When PbNi₃N (space group Pm3̄m) is calculated with r2SCAN meta-GGA, the magnetic moment is 0.00 μB per atom.
When MoZn$_{9}$ (space group R-3m) is calculated with r2SCAN meta-GGA, the magnetic moment is 0.00 μB per atom.